At the r2SCAN+D3(BJ) level, Hf2TaSe6 (R-3) shows a ΔE_f of -1.31 eV/atom.
At the optB88-vdW level, Pb3Sn2Se5S (No. 12) (remark: doubtful: it includes the strain energy of another functional's geometry) shows a Sn5Se5S–Pb5Se5S mixing energy (C2/m endmembers as reference) of -26.04 meV per atom.
According to DFT-PBEsol, a (010)-oriented film of CuPdSr3 (about 8 Å thick (on the ordered crystal's own axes)) has a theoretical bandgap of 0.00 eV.
According to HISS+SOC, a sheet of InGaSeTe (P63mc) (3 layers) (remark: doubtful) has an IP of 6.23 eV.
According to vdW-DF-cx+U, Cr(Ag) in 3R-InAgO2 (25% Cr) (remark: doubtful: the moment doesn't fit the electron count, so bands are partly filled on this k-mesh) has a total spin magnetic moment of the cell of 4.856 Bohr magnetons and a largest local spin magnetic moment μ_spin of 4.151 Bohr magnetons.
At the r2SCAN+SOC level, Ir3Zr5 (No. 193) shows a DOS near E_F (about ±0.4 eV) of 0.817 states/eV per atom.
According to DFT-PBEsol, neutral Va(Sn) in SnSi3 (No. 12) (32-atom cell, Si-rich) has an E_form of 1.21 eV.
According to DFT-r2SCAN, Ti3Hf2CN4 (No. 107) has an a of 3.103 Å and a unit-cell parameter c of 22.02 Å.
At the DFT-PBEsol level, Sn2Ga2Y3 (No. 12) shows a volume of 23.9 Å^3/atom.
At the DFT-PBEsol level, Sr4Pd4Au4As4BiSb3 (No. 107) shows a ΔE_f of -0.64 eV/atom.
According to DFT-r2SCAN, Ga substituting for Si (site 2 of 3) in Sn3Si5Ge8 (I-4) (1 in 10) has a ΔE_sub of 0.03 eV.
According to DFT-HSE06, Ni2Ru3Mo (No. 38) has a DOS near E_F (about ±0.2 eV) of 0.702 states/eV per atom.
According to DFT-HSE06, the (100) facet of Ta3Zr2Ge4 (No. 14) (13.0 Å film) (remark: doubtful: it includes the strain energy of another functional's geometry) has a γ_surf of 1.76 J m-2.
At the DFT-PBEsol level, W3Ta4Ti4 (No. 12) shows a lowest ω_opt(Γ) (< 0 if imaginary) of 42.81 cm^-1.
At the optB88-vdW level, Y4GeBi2Te (No. 10) shows a DOS near E_F (about ±0.4 eV) of 0.229 states/eV per atom.
According to EAM (force field), the (001) facet of Pd8Pt (No. 139) (5.8 Å film) has a γ_surf of 1.70 J m-2.
According to DFT-HSE06, Cl(Te) (site 3 of 7) in Zn2Hg3Cd2Te7 (No. 8) (1 in 21) (remark: doubtful: it includes the strain energy of another functional's geometry) has a ΔE_sub of 0.59 eV.
According to DFT (LDA), a neutral Ga interstitial in Ba4Ga2O (P21/m) (28-atom cell, from the pure elements) (remark: doubtful: it includes the strain energy of another functional's geometry) has an E_form of -1.11 eV.
According to GW (G0W0@r2SCAN), S substituting for Se (site 2 of 2) in Ca2MgSe3 (Immm) (1 in 15) has a theoretical largest eigenvalue gap in the neighborhood of the Fermi level of 3.869 eV and a theoretical highest occupied to lowest unoccupied eigenvalue gap of 3.869 eV.
At the SCAN level, neutral C(i) in Sc3O (No. 193) (24-atom cell) shows a DOS near E_F (about ±0.4 eV) of 0.971 states/eV per atom.
According to DFT-r2SCAN, MgK2GeS4 (No. 121) has an effective mass of electrons of 0.74 mₑ.
According to r2SCAN+D4, a two-dimensional crystal of Bi2Sb4SeTe8 (No. 12) (2 layers) has an electron affinity χ of 4.36 eV.
At the PET-OMAD-S+D3(BJ) (machine-learned potential) level, ZnPbTe2 (No. 156) shows a bulk modulus B of 32 GPa.
At the DFT (LDA) level, the (10-10) facet of AlNi3Ta2 (No. 194) (12.6 Å film) shows a DOS near E_F (about ±0.2 eV) of 1.329 states/eV per atom.
According to optB88-vdW, a neutral Y vacancy (18-fold site) in YNi2Al3 (P6/mmm) (36-atom cell) has a DOS near E_F (about ±0.4 eV) of 0.468 states/eV per atom.
At the MACE-MPA-0 (machine-learned potential) level, neutral Va(O) (3-fold site) in BiSc6O12 (No. 148) (38-atom cell, from the pure elements) shows an E_form of 0.48 eV.
According to TASK, Y(Ba) in V2Ba2O7 (No. 12) (25% Y) has a total spin magnetic moment of the cell of 1 Bohr magnetons and a largest local spin magnetic moment μ_spin of 0.319 Bohr magnetons.
According to PET-OMAD-S (machine-learned potential), neutral Va(Si) (site 2 of 3) in Si7C (No. 121) (32-atom cell, Si-rich) has an E_form of 3.05 eV.
At the DFT-PBEsol level, the (100) facet of SnNi6Se2 (No. 107) (3.6 Å film) shows a work function of 4.60 eV.
At the DFT-PBEsol level, SrCa2Zn3 (P4/mmm) shows a bulk modulus B of 34 GPa.
According to DFT-r2SCAN, WNb2S5Se (No. 8) has a DOS near E_F (about ±0.2 eV) of 0.604 states/eV per atom.
At the DFT-r2SCAN level, the (010) facet of Al3AgTi2 (No. 65) (18.6 Å film) shows a DOS near E_F (about ±0.2 eV) of 0.586 states/eV per atom.